Calculated properties

Calculations on Mo_Si–V_Si defect complex in pentamolybdenum trisilicide [I4/mcm, tetragonal] with r2SCAN meta-GGA (remark: not checked against measurements; a lower path may exist) yield an activation volume of migration in the basal plane of 5.0 Å3, a Vineyard prefactor of the jump rate, basal-plane hop of 86 THz and a magnitude of the imaginary frequency at the saddle point for basal-plane migration of 2.7 THz.
With r2SCAN meta-GGA, we obtain for a Sb_Zr center in ordered PbZr₀.₅Ti₀.₅O₃ [R3m, rhombohedral] a distance between Sb and its nearest neighbor O in the +1 charge state of 1.95 Å and an off-center displacement of Sb (charge state +1) of 0.14 Å.
Calculations on CH₂NH* on Rh(111) with rev-vdW-DF2 (remark: this method missed its lab check on binding energies) yield a free energy of adsorption with harmonic vibrational contributions at 200 °C and 10 Pa of -0.38 eV, a free energy of adsorption with harmonic vibrational contributions at 300 °C and 10 Pa of -0.11 eV and a free energy of adsorption with harmonic vibrational contributions at 400 °C and 10 Pa of 0.16 eV.
With r2SCAN meta-GGA, we obtain for diffusion of interstitial nitrogen in zircon-type hafnium orthosilicate (path: the lowest for long-range travel along one line, charge -3) (remark: a rival form or path lies close; not checked against measurements) a migration volume (positive if pressure raises the barrier) of -4.8 Å3, a dE_m/dε for in-plane biaxial strain, (001) plane (ε > 0 in tension) of 145 meV/%, a lower limit over orientations of the slope of hopping barrier versus tensile strain, uniaxial loading along [100] of 67 meV/% and a (∂E_m/∂ε)_max over orientations, uniaxial stress along [100], tension positive of 71 meV/%.
Calculations on single Na atom on a pristine graphene monolayer without a substrate with HSE06+rVV10 on r²SCAN+rVV10 geometries (remark: the same calculation in r2SCAN+rVV10 missed its lab check; may not be converged) yield a binding energy at the most stable site, relative to the free atom (positive = bound) of 0.80 eV and an energy at the penetration transition state, referenced to the free atom of 13.08 eV.
With r²SCAN on HSE06 geometries, we obtain for Ti on Ga's site in wurtzite GaN [P63mc] (charge 0, spin 1/2, about Cs symmetry, nucleus: N with 3 Ga at 1.94 Å and 1 Ti at 2.04 Å, 2.04 Å from the atom with the most spin) (remark: in a test radical the isotropic part was over 25% off the all-electron value) an a_iso(¹⁴N) of -2.41 MHz and a ¹⁴N dipolar HFCC A_dip (A∥ = A_iso + 2A_dip) of 0.73 MHz.
With transition-state theory on r²SCAN+rVV10, we obtain for the reaction SiH2Cl2(g) → SiH2Cl* + Cl* (dissociative adsorption) at the two atoms of one dimer (bare Si and bare Si) on otherwise hydrogen-terminated silicon (001)-(2×1) with one tin atom just below the adsorption site (A = 2.36 nm² per surface cell) (remark: this method missed its lab check on barriers) a log₁₀ of the first-order rate constant for reaction from the adsorbed state, in s⁻¹, at 800 °C of 11.5 and a log₁₀ of the first-order rate constant for reaction from the adsorbed state, in s⁻¹, at 1000 °C of 11.5.
Calculations on an O atom (bonded to 4 In; to 3 In without the defect; 2.78 Å from the defect) at an O vacancy holding two H (charge 0; as two H on metals; the missing O was bonded to 1 In, 1 Ga and 2 Zn; nearest metals Ga at 1.8 Å, Zn at 2.0 Å, In at 2.2 Å, Zn at 2.3 Å and In at 3.6 Å) in InGaZnO₄ quenched into the amorphous state at 270 K ps⁻¹ with r2SCAN meta-GGA (remark: not checked against measurements; a learned potential made the glass; with the core hole its sign may differ) yield an initial-state O 1s core-level binding energy shift relative to the O average in the defect-free film of -0.06 eV and an O 1s binding energy shift in the initial-state approximation, relative to the same atom without the defect of 0.05 eV.
Calculations on a surface Hf atom (bonded to 6 O, and to O of the adsorbate; 3.2 Å below the adsorbate-free surface's top heavy atom) beside reacted MeSO3H (split into CH3O3S (on Hf) and H (on O)) on a-HfO₂ with OH coverage of 6.7 nm⁻² (0.84 nm⁻² coverage) with PBEsol ΔSCF on r²SCAN+rVV10 geometries (remark: its lab check passed, but had no case like this; one small patch, and a learned potential made the glass; its calibration, in a metal, may not carry over; other products may be lower; less sure for a transition metal in a compound) yield a Hf 4f7/2 core-electron binding energy (CEBE) from the adsorbate-free substrate's vacuum level on a scale anchored to one measured line of 20.50 eV.
Calculations on a Coᵢ center in diamond cubic elemental silicon (under the most favourable growth conditions for the dopant, Δμ_Co = -1.23 eV relative to the elemental phase) with r²SCAN with HSE06 band edges (remark: a lower state may be missing) yield a formation energy at the VBM for charge state +1 of 1.93 eV, a formation energy at the VBM for charge state 0 of 2.72 eV, a formation energy at the VBM for charge state -1 of 3.79 eV and a formation energy for E_F in the middle of the band gap of 2.50 eV.
Calculations on Pd₂Si₂Y [I4/mmm, tetragonal] with PBEsol + Boltzmann transport (remark: the same calculation in r2SCAN missed its lab check) yield a λ_a at 295 K, electron mean free path from (ρλ)_a/ρ_ph,a of 6.63 nm, a phonon-limited electron mean free path at 295 K along the c axis, calculated as ρλ divided by the phonon-limited resistivity of 8.31 nm, a λ_e along a (current-weighted, T = 295 K) of 7.92 nm and an electron mean free path along [001], weighted by contribution to the current, at 295 K of 9.09 nm.
With r2SCAN meta-GGA, we obtain for an O atom (bonded to 1 Ga and 3 Zn; 3.09 Å from the defect) at interstitial H (charge +1; as a hydroxyl; nearest metals Zn at 2.3 Å, Ga at 2.4 Å, Ga at 2.7 Å, Zn at 2.8 Å and Zn at 3.2 Å) in amorphous indium gallium zinc oxide with an atomic ratio of In:Ga:Zn = 1:1:4 (remark: not checked against measurements; a learned potential made the glass; includes a lasting rearrangement of the glass; without the cell's charged background, about 0.2 eV higher per unit of positive charge; with the core hole its sign may differ) an initial-state O 1s core-level binding energy shift relative to the O average in the defect-free film of 0.35 eV and an O 1s binding energy shift in the initial-state approximation, relative to the same atom without the defect of 0.06 eV.
With DFT-LDA, we obtain for Al,Nb co-doped antipolar orthorhombic Pbca Hf₀.₅Zr₀.₅O₂ with 12.5% Al and 12.5% Nb on the cation sites (zero stress, one Hf₁₂Zr₁₂Al₄Nb₄O₆₄ special quasirandom structure (SQS)) (remark: not checked against measurements) a total energy relative to the ferroelectric orthorhombic phase (Pca21) of 12.5 meV per formula unit.
With B2GP-PLYP-D3(BJ)//ωB97X-D3(BJ), we obtain for the gas-phase dissociative ionization e⁻ + InBrI → InBr + I⁺ + 2 e⁻ (remark: not checked against measurements) an E_th (thermochemical, 0 K) of 11.16 eV.
Calculations on the V_Si-Zr_Si complex in alpha-quartz silicon dioxide [P3₂21, trigonal] (q = 0) with r2SCAN meta-GGA (remark: such values missed their lab check) yield a defect-induced change in the 1s binding energy of one oxygen atom 1.1 Å from the center of the defect (initial-state model, relative to the perfect crystal) of 5.04 eV, a defect-induced change in the 1s binding energy of one oxygen atom 1.6 Å from the center of the defect (initial-state model, relative to the perfect crystal) of 2.51 eV, a defect-induced change in the 1s binding energy of one oxygen atom 1.8 Å from the center of the defect (initial-state model, relative to the perfect crystal) of 2.37 eV, a defect-induced change in the 1s binding energy of one oxygen atom 1.9 Å from the center of the defect (initial-state model, relative to the perfect crystal) of -1.26 eV, a defect-induced change in the 1s binding energy of one oxygen atom 3.0 Å from the center of the defect (initial-state model, relative to the perfect crystal) of -1.06 eV and an initial-state O 1s ΔBE referenced to the defect-free host (1 atom, distance to defect center 3.1 Å, algebraic minimum over 2 nonequivalent sites at that distance) of -0.66 eV.
Calculations on a surface Ru atom (bonded to O and 9 Ru, and to O of the adsorbate; 1.1 Å below the adsorbate-free surface's top heavy atom; one of 4 alike) beside reacted O2 (split into 2 × O (on Ru)) on Ru(0001) with a quarter monolayer of atomic oxygen adsorbed at hcp hollows in a (2×2) arrangement (0.99 nm⁻² coverage) with r²SCAN+rVV10 (remark: other products may be lower) yield a ruthenium–oxygen bond length of 2.03 Å, a lower end of the Ru–Ru bond-length range of 2.59 Å, a longest Ru-Ru bond distance of 2.85 Å and a Ru–O bond length to the adsorbate of 2.00 Å.
With PBE0-D3(BJ)//ωB97X-D3(BJ), we obtain for gas-phase SiHBr₂I fragmenting into SiHBrI and atomic bromine (remark: not checked against measurements) a dissociation energy at 0 K of 3.74 eV.
Calculations on interstitial Cu in YAG (Y3Al5O12) [Ia-3d] (in the growth that favours it most, with chemical potentials relative to the elements of 0 eV for Cu) with r²SCAN with HSE06 band edges + a polaron self-interaction correction (remark: a lower state may be missing; not checked against measurements) yield a formation energy at the VBM for charge state 0 of 6.38 eV.
With B2GP-PLYP-D3(BJ)//ωB97X-D3(BJ), we obtain for the gas-phase electron-impact dissociative ionization e + SiH₂BrI → SiHBrI⁺ + H + 2e (remark: not checked against measurements) an E_th (thermochemical, 0 K) of 11.08 eV.
With DFT (PBEsol), we obtain for Ga solute at the Σ7(321)[-111] STGB of fcc Al (one impurity atom per 1.19 nm²) (remark: the same calculation in r2SCAN missed its lab check) an E_seg,min (from a bulk Al substitutional site, negative if bound) of -0.21 eV.
Calculations on a Re_Si center in beta-trisilicon tetranitride [P6₃/m, hexagonal] (total magnetic moment 0 μB for q = -1 and 1 μB for q = -2, metastable configuration at q = -2) with DD-r²SCAN (remark: one charge is never the lowest (negative U); such barriers missed their lab check, and real ones can be far lower) yield a Marcus-theory energy barrier to electron capture, initial charge -1 of 0.06 eV.
Calculations on a Gd_Ga center in alpha-gallia with r²SCAN with HSE06 band edges yield an upper limit of the stable charge-state range of 1 e and a minimum stable charge state of 0.00 e.
With HSE06 ΔSCF, we obtain for an O atom (bonded to 2 Al at 1.74 to 1.77 Å with an angle of 112°; 4.7 Å into the amorphous Al2O3 from the interface) in a stack of non-crystalline ZrO₂ layer over a non-crystalline Al₂O₃ underlayer (remark: atoms' shifts narrowly missed their lab check; one small model of the interface; includes this model's interface dipole) an O 1s core-level shift with respect to the mean binding energy in the a-ZrO₂ interior of 0.30 eV.
Calculations on Ge-H cleavage in GeH(GeH₃)F-H by F⁻ (Ge cluster model, aqueous) (explicit solvation by 3 further H2O, 1 mol dm⁻³ etchant, by an associative mechanism) with LC-ωPBE-D3(BJ)/SMD//B3LYP-D4 (remark: this method missed its lab check; the change with temperature is unreliable; a lower path may exist; ωB97M-V's barriers for Ge and SiGe are far above those from measured etch rates) yield a log₁₀(k_TST/s⁻¹) per bond (80 °C, [etchant] = 1 M) of -14.0.
Calculations on diffusion of interstitial nitrogen in Al₃Ru₂ [I4/mmm, tetragonal] with PBEsol on rescaled r²SCAN geometries (remark: not checked against measurements; reaching this path from the most stable site may cost more) yield a migration energy for three-dimensional diffusion excluding zero-point energy of 2.23 eV and a 3D diffusion barrier with r2SCAN zero-point correction of 2.20 eV.
With PBE0-D3(BJ)//ωB97X-D3(BJ), we obtain for the gas-phase dissociative ionization e⁻ + SiMe2Br → SiMeBr + CH3⁺ + 2 e⁻ (remark: not checked against measurements) an E_th (thermochemical, 0 K) of 12.52 eV.
With r²SCAN ΔSCF on r²SCAN+rVV10 geometries, we obtain for an F atom (in ClF; bonded to Cl) of reacted ClF3 (split into ClF (on O) and 2 × F (on Zr)) on hydroxylated monoclinic ZrO2(-111), with 4.5 bridging OH per nm² (coverage 0.75 per nm²) (remark: not checked against measurements; other products may be lower) a shift in fluorine 1s binding energy from the average for nonequivalent fluorine atoms bonded to chlorine in ClF₃ vapor of -5.10 eV, an initial-state part of the F 1s shift (relative to F bonded to Cl in gaseous ClF3, the mean over its unlike such atoms) of -3.03 eV and a final-state (screening) part of the F 1s shift (relative to F bonded to Cl in gaseous ClF3, the mean over its unlike such atoms) of -2.07 eV.
Calculations on an O atom (bonded to 4 Zn at 1.96 to 2.04 Å) in gallium zinc oxide (amorphous, 1 Ga per 5 Zn) (defect-free quenched configuration #1) with r²SCAN with semicore states (remark: such values missed their lab check; a learned potential made the glass) yield a C_Q(¹⁷O) of 2.09 MHz.
With r2SCAN meta-GGA, we obtain for a free-standing (100) slab, 0.75 nm thick, of ruthenium monoaluminide [Pm-3m, cubic] (5-atomic-layer slab, Al termination on both surfaces, ordered H overlayer adsorbed on the upper one at a coverage of 5.6 atoms/nm²) (remark: this method missed its lab check on elements' work functions) an electron work function W, mean of the top and bottom sides of 4.28 eV.
Calculations on gaseous ZnEt2(NH3) (name: amminediethylzinc) with binary-encounter-Bethe (BEB) theory on Hartree-Fock orbitals with an ωB97M-V threshold (remark: not checked against measurements) yield a σ_ion (total, electron impact, 10 eV) of 0.462 Å², a σ_ion (total, electron impact, 12 eV) of 1.13 Å², a σ_ion (total, electron impact, 15 eV) of 2.80 Å², a σ_ion (total, electron impact, 20 eV) of 6.50 Å², a σ_ion (total, electron impact, 30 eV) of 12.0 Å² and a σ_ion (total, electron impact, 50 eV) of 16.6 Å².
With r²SCAN+rVV10, we obtain for an isolated Mo adatom on 1 ML pseudomorphic W/Mo(110) (remark: the added element's arrangement is assumed) a shortest interatomic distance to W at the top of the lowest hopping barrier of 2.38 Å, an adatom height at the transition state of the easiest hop, relative to the clean surface's outermost atom of 1.88 Å, a Bader charge at the transition state of the lowest-barrier hop of -0.01 e and an absolute Hirshfeld spin moment of the adatom at the saddle point of the easiest hop of 0.00 μ_B.
With DFT (PBEsol), we obtain for off-center O_Si in pentatungsten trisilicide [I4/mcm, tetragonal] (Wyckoff position 4a of Si) (remark: not checked against measurements) a formation energy above that of the most favorable O site, at the W-rich extreme where the formation energy of a native defect falls to zero of 0.00 eV, a formation energy above that of the most favorable O site, at the Si-rich extreme where the formation energy of a native defect falls to zero of 1.71 eV and a formation energy relative to the most stable O site, at the midpoint of the chemical potential range of 0.67 eV.